formula  system  method  remark  surface stress f along the 5.18 Å cell axis (f > 0 for tension) [N/m]  surface stress perpendicular to the 5.18 Å cell edge (tensile positive) [N/m]  abs. shear surface stress (along the 5.18 Å cell axis) [N/m]
freestanding HfO₂ membrane with (-101) faces and 8 cation layers, derived from the monoclinic P21/c polymorph  NH-for-O exchange at a coverage of 1 per 35 Å² on each surface  r2SCAN+rVV10  not checked against measurements  -1.86  4.81  0.01